DFT results

1. C-type yttrium(III) oxide, H interstitial neighboring substitutional Hf on the Y site, charge -1, spin 1/2, on the Y site with 6 O at a mean 2.28 Å, about C1 symmetry, nucleus: Y with 6 O at 2.27 to 2.36 Å, 3.81 Å from the atom with the most spin: r²SCAN on HSE06 geometries N↑ − N↓ in the atom's Voronoi cell 0.130 electrons